LiIr$_4$Bi$_{12}$ (Im-3, no. 204); r2SCAN+rVV10; formation energy -0.07 eV per atom
Gd$_2$Cr$_3$O$_{12}$ (C2/c, no. 15); r2SCAN; formation energy -2.43 eV per atom
VFeRuAl (P4/nmm); r2SCAN; formation energy -0.46 eV per atom
Ta3Re2C (P4132); r2SCAN; formation energy -0.35 eV per atom
Ca$_4$SnSe$_4$S (C2/m, no. 12); r2SCAN; formation energy -1.94 eV per atom
Ba$_9$As$_2$Se$_6$ (Pnnm, no. 58); r2SCAN; formation energy -2.06 eV per atom
Na$_2$Se (P6$_3$/mmc, no. 194); HSE06+D3; formation energy -1.06 eV per atom; vs observed: Na2Se (Fm-3m): formation enthalpy = -332.2 kJ/mol (powder, 298.15 K, aqueous solution calorimetry)
CaMg$_3$S$_4$ (R-3m, no. 166); r2SCAN; formation energy -1.85 eV per atom
Ce$_2$Lu$_2$O$_7$ (Fd-3m, no. 227); r2SCAN; formation energy -3.64 eV per atom
Lu$_2$Co$_3$O$_7$ (Pnnm, no. 58); r2SCAN; formation energy -2.26 eV per atom
Sr$_2$Gd$_5$As$_3$Te$_4$ (I4/mmm, no. 139); r2SCAN; formation energy -1.72 eV per atom
Ba2Ta7O8S2 (I4/mmm); r2SCAN; formation energy -2.38 eV per atom
Ba$_2$BeSb$_2$ (Ibam, no. 72); r2SCAN+rVV10; formation energy -0.96 eV per atom
Li$_2$ZnSiTe$_4$ (I-4, no. 82); r2SCAN+rVV10; formation energy -0.61 eV per atom
TaNi5PdTe2 (C2/m); r2SCAN; formation energy -0.26 eV per atom
HgInAlS$_4$ (I-4, no. 82); r2SCAN; formation energy -0.80 eV per atom
VMo$_2$S$_4$ (C2/m, no. 12); r2SCAN; formation energy -0.98 eV per atom
Sc$_3$GeS$_2$ (I4/mmm, no. 139); r2SCAN; formation energy -1.73 eV per atom
PdBi (Pmma, no. 51), NM calculation; r2SCAN+rVV10; formation energy -0.23 eV per atom
LiBaSnTaO$_6$ (R3, no. 146); r2SCAN; formation energy -2.63 eV per atom
MgIn$_{10}$SnTe$_{12}$Se$_6$ (P1, no. 1); r2SCAN+rVV10; formation energy -0.49 eV per atom
MnPd$_5$Hg$_2$ (C2/m, no. 12); r2SCAN; formation energy -0.28 eV per atom
calcite-type SrCO$_3$ (R-3c, no. 167); HSE06; formation energy -2.34 eV per atom; vs observed: SrCO3 (Pnma): formation enthalpy = -1220.1 kJ/mol (298 K)
Sr$_2$La$_2$Bi$_3$ (R-3m, no. 166); r2SCAN+rVV10; formation energy -1.06 eV per atom